Computed values

Si₂C (space group No. 20) / DFT (r2SCAN) / formation energy: 0.4 eV/atom
alpha-Ta2C (space group P-3m1), (10-10) surface, 8.1 Å film / DFT (PBEsol) / density of states within about 0.2 eV of the Fermi level: 0.829 states/eV per atom